MgPbSSe (P-6m2), (11-20) facet, film thickness 4.0 Å | DFT-PBEsol | surface energy: 0.24 J/m2
BaPtAuBiSb (P21/m), (100) facet, film thickness 9.8 Å | MVS | work function: 3.78 eV
In4Ga4Se7Te (Pm), lead replacing indium (site 1 of 4), 1 out of 8 | r2SCAN0 (remark: doubtful) | net spin moment of the cell: 0.500 μB | largest spin moment on one atom: 0.087 μB
ScCo2Al (Pm-3m) | MACE-MPA-0 (machine-learned potential) | Poisson's ratio (Hill average): 0.290 | longitudinal speed of sound in a polycrystal: 6.583 km/s | transverse speed of sound in a polycrystal: 3.578 km/s | elastic Debye temperature: 500.1 K